Task: estimate the r2SCAN+D4 result for the (0 3 1) facet of antimony (Imma, no. 74).
Answer: work function 4.45 eV
As measured, Sb (R-3m) has a work function of 4.7 eV.

Q: What does r²SCAN give for the (210) surface of FeRhSb (F-43m)?
A: The work function is 4.36 eV.

Q: What does r2SCAN+rVV10 give for the (2 0 1) facet of MnLaSbTe (P4/nmm, no. 129)?
A: The work function is 4.21 eV.

Task: estimate the r²SCAN result for the (0 0 1) facet of Ni5Sr (Pnma, no. 62).
Answer: work function 2.69 eV

Task: estimate the r²SCAN result for the (1 0 1) facet of CuPt2Fe (P4/mmm, no. 123).
Answer: work function 4.57 eV

Q: What does r²SCAN give for the (1 0 1) facet of Fe5Si3 (I4/mcm, no. 140)?
A: The work function is 4.46 eV.

Q: What does r2SCAN+rVV10 give for the (3 1 1) facet of Fe2Nb (Fd-3m, no. 227)?
A: The work function is 4.33 eV.

Q: What does r²SCAN give for the (010) surface of Zr2VCrAs2 (Pmc21)?
A: The work function is 3.55 eV.